{"compound": "Fe2Si(0001)", "space_group": "P-3m1", "method": "the study of adsorption in BEEF-vdW (on RPBE's structures)", "BEEF-vdW ensemble uncertainty in the O adsorption energy [eV]": 0.19}
{"compound": "Sn2CuPd6(301)", "space_group": "P42/mnm", "system": "slab: large", "method": "the study of adsorption in BEEF-vdW (on RPBE's structures)", "BEEF-vdW ensemble uncertainty in the O adsorption energy [eV]": 0.19}
{"compound": "VZrN(001)", "space_group": "P4/nmm", "system": "slab: large", "method": "the study of adsorption in BEEF-vdW (on RPBE's structures)", "BEEF-vdW ensemble uncertainty in the O adsorption energy [eV]": 0.37}
{"compound": "LaGe(021)", "space_group": "Cmcm", "method": "the study of adsorption in BEEF-vdW (on RPBE's structures)", "BEEF-vdW ensemble uncertainty in the O adsorption energy [eV]": 0.48}
{"compound": "AlFe(110)", "space_group": "P4/mmm", "method": "the study of adsorption in BEEF-vdW (on RPBE's structures)", "BEEF-vdW ensemble uncertainty in the O adsorption energy [eV]": 0.37, "BEEF-vdW ensemble uncertainty in the N adsorption energy [eV]": 0.33, "Bayesian error estimate (BEEF-vdW) for the difference in nitrogen and oxygen adsorption energies [eV]": 0.38}
{"compound": "LaMn2Si2", "space_group": "I4/mmm", "system": "(103) surface, slab: large", "method": "the study of adsorption in BEEF-vdW (on RPBE's structures)", "BEEF-vdW ensemble uncertainty in the O adsorption energy [eV]": 0.33}
{"compound": "YZr3N4", "space_group": "Cmmm", "system": "(201) surface, slab: large", "method": "the study of adsorption in BEEF-vdW (on RPBE's structures)", "BEEF-vdW ensemble uncertainty in the O adsorption energy [eV]": 0.42}